Formula; Space group; Case; Functional; Result
monoclinic Sc5Ga3N8; P2/m; Ga-site In (site 2 of 2), substituted fraction x = 1/6; r2SCAN; "lattice parameter a 5.401 Å; unit-cell edge length b 6.282 Å; unit-cell parameter c 5.458 Å; average distance from the dopant site to its 6 nearest neighbors 2.260 Å; change in cell volume per atom 2.042 %"
SrMoGeO5; C2/c; -; r2SCAN; "lattice parameter a 6.903 Å; unit-cell edge length b 9.216 Å; unit-cell parameter c 7.368 Å"